Calculated properties

With rSCAN, we obtain for AuLiS (Cmcm) an effective mass of electrons of 0.50 m_0.
With PBEsol, we obtain for BiCs2SbS4 (P3m1) (3:3 superlattice) an effective mass of electrons of 0.25 m_0.